Simulation summary

- amorphous SiO2 slab bearing 4.1 OH per square nanometer of surface, band of the Si-O stretch of OH bonded to Hf and Si (mixed with the motion of the slab's own bonds; one mode per cell) at the reacting site before the step O-H* + (O)2HfCl2* → (O)3HfCl* + HCl (earlier: HfCl4 binds at O-H and loses Cl as HCl, then the grafted group loses Cl as HCl to another O-H), 1.5 nm² supercell: r2SCAN+rVV10 (remark: one small patch, and a learned potential made the glass) average bond length for the stretching mode 1.682 angstrom, Cartesian force constant of the bonded pair projected onto the bond axis 17.6 eV/Å², band composition (share of the assigned motion) 67 %